reaction MoHCp(CO)3* → MoCp(CO)3* + H* on Mo(110) precovered with 11.4 O per nm², 1.75 nm² surface supercell; optB88-vdW//rev-vdW-DF2 (remark: the same calculation in rev-vdW-DF2 missed its lab check on clean surfaces' barriers; the layer has a lower arrangement that the search missed); energy of the transition state relative to the gas-phase reactant: -2.13 eV; energy of the transition state less that on the clean surface, both relative to the gas: 3.10 eV
deprotonation of aqueous [Ce(C2H5O7P2)(H2O)6] to give [Ce(C2H4O7P2)(H2O)4]⁻, 2 H2O and H⁺, ligand, in any protonation state: 1-hydroxyethane-1,1-diphosphonate; PBE0-D3(BJ)/SMD//B3LYP-D4 with 12 explicit outer waters (remark: the same calculation in ωB97M-V/SMD missed its lab check; the method's mean absolute error on like measurements is 2.2 log units); pKa at 25 °C: 3.9
α-cristobalite SiO2(101) with 4.9 single silanols per nm², band of the Si-O stretch of OH bonded to Hf and Si (one mode per cell) at the reacting site after the step O-HfBr3* + H2S → O-HfBr2(SH)* + HBr (earlier: HfBr4 binds at O-H and loses Br as HBr), 1.6 nm² cell; HSE06-D3(BJ) (remark: such values missed their lab check in r2SCAN+rVV10; the product may have lower forms); harmonic wavenumber: 828 cm-1
zinc-blende Si0.5Ge0.5, Re atom occupying a Si lattice site (ReSi), ordered phase of the alloy, minimum-energy defect configuration at each q; DD-r²SCAN (remark: not checked against measurements); relaxation volume (charge -1, Fermi level at the valence band top): 2.9 Å³; relaxation volume (charge -1, Fermi level at the conduction band bottom): 5.6 Å³; slope of the formation energy with tensile biaxial strain in the (001) plane (charge -1, Fermi level at the valence band top): -20 meV/%; slope of the formation energy with tensile strain under uniaxial stress along [110] (charge -1, Fermi level at the valence band top): -10 meV/%